Cd$_3$Zn$_3$S$_2$Se$_4$ [P3m1], uniaxial [1$\bar{1}$00] strain of +1.6%; Stillinger-Weber (force field); lowest optical-branch frequency at the BZ center (negative for an imaginary mode): 36.11 cm-1